Computed values

Calculations on O-adsorbed Ir(100) (θ = 0.9 O/nm², initially adsorbate-free surface) (surface unit cell of 1.18 nm²) with r2SCAN+rVV10 yield a nbb,broken per simulation cell of 0.

With r2SCAN+rVV10, we obtain for O-covered GaAs(110) at a coverage of 26.6 O atoms/nm², starting from the clean surface (surface unit cell of 1.35 nm²) (remark: a rebuilt layer, which a real surface needn't reach) a nbb,broken per simulation cell of 45.

Calculations on HCl-covered Ge(100), 6.3 molecules/nm² adsorbed on the clean p(2×2) buckled-dimer reconstruction (surface unit cell of 1.28 nm²) with r2SCAN+rVV10 (remark: a rebuilt layer, which a real surface needn't reach) yield a nbb,broken per simulation cell of 6.